Simulation summary

GeSi₅ in P2/m, #10 | PET-OMAD-S (machine-learned potential) | formation energy: 0.0 eV per atom
Pd₅CuSn₂ in Pmm2, #25 | MACE-MPA-0 (machine-learned potential) | lowest optical phonon at the zone centre (negative if imaginary): 57.66 cm⁻¹
LuMnNi₄In₂ in R3̄m, #166 | DFT (PBE) | lattice constant a: 4.402 Å | lattice constant c: 21.85 Å | density: 9.434 g/cm³ | mean distance to the nearest neighbour: 2.606 Å | shortest distance from Ni to its first shell of neighbours: 2.541 Å | longest distance from Ni to its first shell of neighbours: 3.068 Å
Cd3SnTe4 in R3m, on the lattice of SnGe3Te4 | PET-OMat-S (machine-learned potential) (remark: without LO-TO splitting) | highest zone-center phonon: 100 cm⁻¹
BaPbAl₄Te₈ in P422, #89, ε_biax = +3% in the (001) plane | hybrid DFT (HSE06) | calculated smallest direct gap: 2.264 eV
L12 Fe₃Ga, FM spin arrangement | DFT (r2SCAN) | magnetic moment: 1.8 μB per atom
Ta₄NbCrC₄ in C2/m, #12 | DFT (PBE) | formation energy: -0.5 eV per atom
TiSn₂S₅Se in P3m1, #156 | r2SCAN+D3(BJ) | density: 4.340 g/cm³ | mean distance to the nearest neighbour: 2.538 Å | lattice constant a: 3.614 Å | lattice constant c: 17.75 Å | mean distance from the Ti site to its 6 nearest neighbours: 2.468 Å
matlockite (PbFCl) in P4/nmm | SevenNet-l3i5 (machine-learned potential) | lowest optical phonon at the zone centre (negative if imaginary): 33.11 cm⁻¹
Ba₂Hf₂P₃F₃ in P6̄m2, #187 | DFT (PBEsol) | volume: 22 Å³ per atom
La₄Se₃ in R3̄m, #166 | PET-OMat-S (machine-learned potential) | bulk modulus: 49 GPa
Ru2PtCoAl2 in P4mm | SevenNet-0 (machine-learned potential) | lowest optical phonon at the zone centre (negative if imaginary): 66.06 cm⁻¹
Au₅HCl₄ in I4/mmm, #139 | HSE03 | calculated band gap: 0.7 eV
BaPbZr₂O₆ in Pmm2, #25, ε_biax = +2% in the (001) plane | DFT (PBE) (remark: doubtful) | hole mass (harmonic mean over directions): 1.696 m_e
CdSnO₃ in Pnma, #62 | PBE+D3 (remark: doubtful: it includes the strain energy of another functional's geometry) | energy relative to the C2/m structure: -58.95 meV/atom
Ba₂SrTi₃O₉ in Amm2, #38 | DFT (PBEsol) | electron effective mass: 0.64 electron masses